Ni$_2$PtFe$_3$ [P4/mmm] was studied in DFT-PBEsol, where its formation energy equals -0.1 eV atom⁻¹.
Within DFT-PBEsol, Sn$_2$Zn$_2$SrBa [P$\bar{3}$m1] is found to have a B$_0$ of 41 GPa.
Within WC, the (100) surface plane of Pd$_2$CaPAs [I4mm] (film 6.3 angstroms in thickness) is found to have a calculated bandgap of 0.0 eV.
The (11$\bar{2}$0) surface plane of Al$_2$PAs [R$\bar{3}$m] (film 9.0 angstroms in thickness) was studied in DFT (r2SCAN), where its average DOS within approximately ±0.2 eV of the Fermi level equals 0.121 states/eV per atom.
A neutral Cl vacancy in Cs2TeCl4I2 [I4/mmm] (36-atom cell, from the pure elements) was studied in PET-OMat-S+D3(BJ) (machine-learned potential), where its E$_f$ equals 2.3 eV.
Within DFT (r2SCAN), a neutral vacancy on the Se sublattice (site 2 of 3) in AgCsPSe$_3$ [P2$_1$/c] (24-atom simulation cell) is found to have a maximum change in position of a host atom of 0.681 Å.
Ni$_2$ZrMg [Fm$\bar{3}$m] was studied in HSE12s, where its calculated bandgap equals 0.0 eV.
Within r2SCAN+rVV10, Hf$_3$GeO$_8$ [P2/m] is found to have a calculated widest band gap in the vicinity of the Fermi level of 3.220 eV and a calculated gap between the highest occupied and lowest unoccupied levels of 3.220 eV.
Zn$_4$Ag$_4$Au$_5$ [P$\bar{1}$] was studied in DFT (r2SCAN), where its a-axis lattice constant equals 4.157 Å, its unit-cell parameter b equals 7.452 Å and its lattice parameter c equals 7.452 Å.
Within DFT-PBEsol, the (100) surface plane of SnCs$_2$Cl$_2$I$_2$ [I4/mmm] (film 5.5 angstroms in thickness) is found to have a surface energy of 0.1 J/m².
S replacing Se in NiSeO$_4$ [Cmcm] (substituted fraction x = 1/6) was studied in DFT (r2SCAN), where its ΔE$_{sub}$ equals -3.2 eV.
The (100) surface of Ti3Se [I-4] (10.1 Å film) was studied in DFT (LDA) (remark: doubtful: it includes the strain energy of another functional's geometry), where its surface energy equals 2.0 J/m².